Computed values

Formula, Symmetry, System, Theory, Computed width of the largest electronic gap close to EF [eV], Computed HOMO-LUMO energy gap ΔEHL [eV]
LaTaO4, Cmc21, "Gd substituting for La, 1 in 4", LDA+U, 3.261, 3.261